First-principles data

PtPdNi2SiGe3 [Pm, monoclinic], uniaxially strained by -1.6% along [001] by r2SCAN meta-GGA → longest Ge bond length in the first coordination shell 2.781 Å, average Poisson strain 0.539 %
Sn3Ge3Cl16 [P1] by r2SCAN+rVV10 → longest Ge bond length in the first coordination shell 2.490 Å
Sn3Pb3C4Ge2 [Pmm2, orthorhombic], uniaxially strained by -2% along [100] by r2SCAN meta-GGA → longest Ge bond length in the first coordination shell 2.696 Å, average Poisson strain 0.465 %
ZrNb2Ti3Ge2Si [Amm2], -1.2% biaxial strain in the (010) plane by r2SCAN meta-GGA → longest Ge bond length in the first coordination shell 2.810 Å, strain perpendicular to the (010) plane 0.842 %
Ge2Si11C [Imm2, orthorhombic], P = 12 GPa by r2SCAN meta-GGA → longest Ge bond length in the first coordination shell 2.289 Å, relative change in volume ΔV/V_0 -9.287 %
Sc2Al3SiGe [P-1], +4.5% biaxial strain in the (001) plane by r2SCAN meta-GGA → longest Ge bond length in the first coordination shell 3.031 Å, strain perpendicular to the (001) plane -2.139 %
Ba4SnGe3O12 [P1, triclinic], -2% (001) biaxial strain by HSE06 hybrid DFT → longest Ge bond length in the first coordination shell 1.833 Å, strain perpendicular to the (001) plane 1.969 %
Cs4CdZnGe2 [C2/m, monoclinic], +1.5% (001) biaxial strain by r2SCAN meta-GGA → longest Ge bond length in the first coordination shell 2.594 Å, strain perpendicular to the (001) plane -1.515 %
CGeSi3 [C2/m, monoclinic], P = 16 GPa by GGA-PBEsol → longest Ge bond length in the first coordination shell 1.969 Å, relative change in volume ΔV/V_0 -14.41 %
ordered Si1.5Ge0.5C [C222, orthorhombic], P = 9 GPa by r2SCAN meta-GGA → longest Ge bond length in the first coordination shell 2.232 Å, relative change in volume ΔV/V_0 -5.261 %
MnGeO2 [Cmc21, orthorhombic], -1% (010) biaxial strain by r2SCAN+rVV10 → longest Ge bond length in the first coordination shell 1.901 Å, strain perpendicular to the (010) plane 0.803 %
Sr2Ca2SiGe [Imma, orthorhombic], -1.5% (001) biaxial strain by HSE06 hybrid DFT → longest Ge bond length in the first coordination shell 3.163 Å, strain perpendicular to the (001) plane 1.201 %
magnesium metagermanate [P21/m, monoclinic], uniaxially strained by +3% along [010] by HSE06+D3 → longest Ge bond length in the first coordination shell 1.792 Å, average Poisson strain -0.470 %
Pt5NiGe3 [Amm2] by r2SCAN meta-GGA → longest Ge bond length in the first coordination shell 2.991 Å